{"formula": "C/Fe(100) (single adatom)", "xc": "RPBE", "minimum adatom–Fe distance at the TS of the lowest-barrier hop [Å]": 1.81, "transition-state height above the clean surface's topmost atom, for the lowest-barrier hop [Å]": 0.03, "net atomic charge from Bader analysis at the saddle of the easiest hop [e]": -1.02, "absolute Hirshfeld spin moment of the adatom at the saddle point of the easiest hop [μB]": 0.13}